Computed values

Hf3Sn2 (P4/mbm, no. 127)
functional: PBEsol
bulk modulus B0: 123 GPa

γ-CMo
functional: LDA
bulk modulus B0: 393 GPa

B6Ir21Sn2 (Fm-3m, no. 225)
functional: MACE-MPA-0 (machine-learned potential)
bulk modulus B0: 315 GPa

Cu2Se6Te (P-31m, no. 162)
functional: r²SCAN
bulk modulus B0: 73 GPa

O5PV (P4/nmm, no. 129), initial space group P4/n
functional: PET-OMAD-S (machine-learned potential)
bulk modulus B0: 51 GPa

Mg2Se4Sn (I-42m, no. 121)
functional: r²SCAN
bulk modulus B0: 27 GPa

Al2Zr (I4_1/amd, no. 141)
functional: PET-OMat-S (machine-learned potential)
bulk modulus B0: 101 GPa

Cu3O12Sn4Sr (Im-3, no. 204)
functional: MACE-MPA-0 (machine-learned potential)
bulk modulus B0: 172 GPa

MoNbPt6 (P4/mmm, no. 123)
functional: MACE-MPA-0 (machine-learned potential)
bulk modulus B0: 262 GPa

Mg3Pt4Ga (P4/mmm)
functional: MACE-MPA-0 (machine-learned potential)
bulk modulus B0: 130 GPa

Ca2ZnSn (Fm-3m)
functional: PET-OMat-S (machine-learned potential)
bulk modulus B0: 34 GPa

AgAl4Co2Ru (I4/mmm, no. 139)
functional: HSE06
bulk modulus B0: 181 GPa

Be4GeOs (F-43m, no. 216)
functional: MACE-MPA-0 (machine-learned potential)
bulk modulus B0: 305 GPa

CsPH (C2/m), on the lattice of CsAsH
functional: PBEsol
bulk modulus B0: 8 GPa

CaFeP2Ru (I-4m2, no. 119)
functional: r²SCAN
bulk modulus B0: 97 GPa

AuBa4CuSi6 (Fmm2, no. 42)
functional: SevenNet-0 (machine-learned potential)
bulk modulus B0: 50 GPa

O6Th2Zr (P-3m1, no. 164)
functional: PBEsol
bulk modulus B0: 211 GPa

AgHRaS (P4/nmm, no. 129)
functional: PET-MAD-S 1.6 (machine-learned potential)
bulk modulus B0: 44 GPa

Ag2Ba2O2S2Zn (I4/mmm, no. 139)
functional: PBEsol
bulk modulus B0: 77 GPa

Al3InO8Zn2 (Cm, no. 8)
functional: MACE-MPA-0 (machine-learned potential)
bulk modulus B0: 177 GPa

PdZn (Pmmn, no. 59)
functional: HSE06
bulk modulus B0: 123 GPa

ordered Zr0.5Ti0.5Ag4 (C2/m, no. 12)
functional: PET-MAD-S 1.6 (machine-learned potential)
bulk modulus B0: 107 GPa

Al4BPSb4 (R3m, no. 160)
functional: MACE-MPA-0 (machine-learned potential)
bulk modulus B0: 63 GPa

Al3Cu8 (C2/m, no. 12)
functional: SevenNet-0 (machine-learned potential)
bulk modulus B0: 128 GPa

MgSe6Zn5 (R3, no. 146)
functional: MACE-MPA-0 (machine-learned potential)
bulk modulus B0: 54 GPa

CoNi4Sc (F-43m, no. 216)
functional: SevenNet-l3i5 (machine-learned potential)
bulk modulus B0: 176 GPa

Mn2Fe3Al3 (Pmmm)
functional: MACE-MPA-0 (machine-learned potential)
remark: doubtful: it relaxed to a cell whose proportions differ from the given one's by over 8%
bulk modulus B0: 118 GPa

CdSe (P6_3/mmc, no. 194), initial space group C2/m
functional: r2SCAN+D3(BJ)
bulk modulus B0: 57 GPa
experiment: CdSe (P63mc): bulk modulus 55 GPa

Nb2Ta2W3 (R-3m, no. 166)
functional: PBEsol
bulk modulus B0: 247 GPa

P2PdPtTm2 (P-4m2, no. 115)
functional: PET-OMat-S (machine-learned potential)
bulk modulus B0: 103 GPa

Nb7W (I4/mmm)
functional: HSE06
bulk modulus B0: 198 GPa

L12 Ni3Sn (Pm-3m)
functional: WC
bulk modulus B0: 189 GPa